When orthorhombic NbZrTi2N4 (Pmm2) is calculated with SevenNet-l3i5 (machine-learned potential), the bulk modulus K is 301 GPa.

When orthorhombic Sr2TiO4 (distrontium titanate) (Pbam) is calculated with PET-MAD-S 1.6+D3(BJ) (machine-learned potential), the bulk modulus K is 127 GPa.

We ran SevenNet-0 (machine-learned potential) on tetragonal Sb2CrO2S3 (I4/mmm) and found that its bulk modulus K is 69 GPa.

When orthorhombic Hf2SnSiO8 (Cmm2) is calculated with GGA-PBEsol, the bulk modulus K is 225 GPa.

We ran GGA-PBEsol on monoclinic La2AlInO6 (P21/c) and found that its bulk modulus K is 168 GPa.

When tetragonal SrTiPt2Sn (I-4m2) is calculated with HSE06 hybrid DFT, the bulk modulus K is 111 GPa.

We ran GGA-PBEsol on orthorhombic V8NiPd (Cmmm) and found that its bulk modulus K is 206 GPa.

We ran HSE06 hybrid DFT on tetragonal Rb2KNbO4 (I-42m) and found that its bulk modulus K is 31 GPa.